DFT results

| compound | space group | theory | result |
|---|---|---|---|
| tetragonal TaMnNi6 | P4/mmm, #123 | rVV10 | orbital magnetic moment of the most magnetic element 0.024 μB; Voigt-Reuss-Hill Poisson ratio ν_VRH 0.293; longitudinal wave speed c_L in a polycrystal 5.629 km/s; isotropic aggregate V_S 3.044 km/s; Θ_D (elastic) 440.9 K |
| tetragonal TiMnCo2 | P4/mmm, #123 | PBEsol | orbital magnetic moment of the most magnetic element 0.018 μB |